{"formula": "zincite (ZnO)", "case": "N(O)-Va(O), charge 0, spin 1/2, about Cs symmetry, nucleus: Zn with 1 N at 1.87 Å and 2 O at 1.96 Å, 3.39 Å from the atom with the most spin", "xc": "HSE06 hybrid DFT", "remark": "this charge is never the stable one; the isotropic part lacks core polarization", "a_iso(⁶⁷Zn) [MHz]": -20.4, "⁶⁷Zn anisotropic hyperfine constant b (A∥ = a + 2b) [MHz]": 3.57}
{"formula": "InGaZnO4", "sg": "P2/m, no. 10", "case": "Mg(Zn)-O(i), Ga and Zn ordered in rows, charge +1, spin 1/2, about Cs symmetry, nucleus: Zn with 4 O at 1.98 to 2.00 Å, 3.08 Å from the atom with the most spin, mean of 2 alike", "xc": "r2SCAN on HSE06 geometries", "remark": "the isotropic part lacks core polarization", "a_iso(⁶⁷Zn) [MHz]": -1.02, "⁶⁷Zn anisotropic hyperfine constant b (A∥ = a + 2b) [MHz]": 0.11}